transition-state theory with Eckart tunneling on PW6B95-D3(BJ)//ωB97X-D3(BJ) run on gas-phase ligand exchange Rh(acac)(cod) + Al(CH3)2Cl → Rh(cod)Cl + Al(acac)(CH3)2, acac: acetylacetonate, cod: 1,5-cyclooctadiene (remark: not checked against measurements; overstated, as the saddle lies below the reactants) finished: common logarithm of the high-pressure limiting rate coefficient in cm³ molecule⁻¹ s⁻¹ at 100 °C = -10.9, common logarithm of the high-pressure limiting rate coefficient in cm³ molecule⁻¹ s⁻¹ at 200 °C = -12.0, common logarithm of the high-pressure limiting rate coefficient in cm³ molecule⁻¹ s⁻¹ at 300 °C = -12.8, common logarithm of the high-pressure limiting rate coefficient in cm³ molecule⁻¹ s⁻¹ at 400 °C = -13.3
transition-state theory with Eckart tunneling on r2SCAN-D4//ωB97X-D3(BJ) run on gas-phase reaction of Ta(N(CH₃)₂)5 with CH₃ to form Ta(CH₃NCH₂)(N(CH₃)₂)4 and CH₄ (remark: not checked against measurements) finished: common logarithm of the high-pressure limiting rate coefficient in cm³ molecule⁻¹ s⁻¹ at 100 °C = -14.7, common logarithm of the high-pressure limiting rate coefficient in cm³ molecule⁻¹ s⁻¹ at 200 °C = -14.4, common logarithm of the high-pressure limiting rate coefficient in cm³ molecule⁻¹ s⁻¹ at 300 °C = -14.1, common logarithm of the high-pressure limiting rate coefficient in cm³ molecule⁻¹ s⁻¹ at 400 °C = -13.9
transition-state theory with Eckart tunneling on PW6B95-D3(BJ)//ωB97X-D3(BJ) (ωB97X-V for some structures) run on protolytic elimination of HCl from W(NH₂)₃Cl₃ + NH₃ to form W(NH₂)₄Cl₂ in the gas phase (remark: the same calculation in ωB97M-V missed its lab check on rates) finished: common logarithm of the high-pressure limiting rate coefficient in cm³ molecule⁻¹ s⁻¹ at 100 °C = -18.0, common logarithm of the high-pressure limiting rate coefficient in cm³ molecule⁻¹ s⁻¹ at 200 °C = -16.9, common logarithm of the high-pressure limiting rate coefficient in cm³ molecule⁻¹ s⁻¹ at 300 °C = -16.2, common logarithm of the high-pressure limiting rate coefficient in cm³ molecule⁻¹ s⁻¹ at 400 °C = -15.7
transition-state theory with Eckart tunneling on PW6B95-D3(BJ)//ωB97X-D3(BJ) (ωB97X-V for some structures) run on gas-phase abstraction step [Ni(dmap)2] + OH → [Ni(CH₃N(CH₂)CH₂CH(CH₃)O)(dmap)] + H₂O, dmap: 1-dimethylamino-2-propoxide (remark: not checked against measurements; overstated, as the saddle lies below the reactants) finished: common logarithm of the high-pressure limiting rate coefficient in cm³ molecule⁻¹ s⁻¹ at 100 °C = -9.3, common logarithm of the high-pressure limiting rate coefficient in cm³ molecule⁻¹ s⁻¹ at 200 °C = -9.2, common logarithm of the high-pressure limiting rate coefficient in cm³ molecule⁻¹ s⁻¹ at 300 °C = -9.2, common logarithm of the high-pressure limiting rate coefficient in cm³ molecule⁻¹ s⁻¹ at 400 °C = -9.3